First-principles data

Cu2Au4AlSn [R-3m, rhombohedral]; DFT (r2SCAN); G-modulus 13.3 GPa; elastic modulus 38.5 GPa; Poisson ratio 0.44; mass density 13.4 g/cm^3; hydrostatic bulk modulus 109 GPa; universal elastic anisotropy index 45